When IrN2 in P21/c is calculated with HSE06, the volume is 9.0 Å3/atom.

When In₃SeS in P2/m is calculated with r2SCAN+SOC, the volume is 26.0 Å3/atom.

We ran r2SCAN on MgS₂ in Pa3̄ and found that its volume is 18.9 Å3/atom.

When SrRu₂GeP in I4mm is calculated with MS-PBEl, the volume is 18.5 Å3/atom.